YSc4AlN6 (P3m1); optB88-vdW (remark: doubtful: the gap is so narrow that the bands may be crossed or inverted); computed band gap 0.13 eV
Li2AgAsSeS3 (Cm), +1.2% isotropic strain within the (100) plane; DFT-HSE06; computed band gap 2.46 eV
KYbBr3 (Pm-3m), +1.5% isotropic strain within the (111) plane; WC (remark: doubtful: the gap is so narrow that the bands may be crossed or inverted); computed band gap 0.12 eV
Au2CdSnS4 (Pmn21), on the lattice of Au2CdGeS4; DFT-r2SCAN; computed band gap 1.04 eV
TlH2N (P21/m), +1.5% isotropic strain within the (001) plane; DFT-HSE06 (remark: doubtful: a label or description may not fit the structure that was computed); computed band gap 1.42 eV
Co3Pd2Fe3 (P3m1); HSE12s; computed band gap 0.00 eV
Ti2CoPd2Si4 (P-3m1), under uniaxial strain of +1.6% in the [11-20] direction, other dimensions fixed; HISS; computed band gap 0.00 eV
C19H15NO6S4 (P-1); DSH; computed band gap 2.73 eV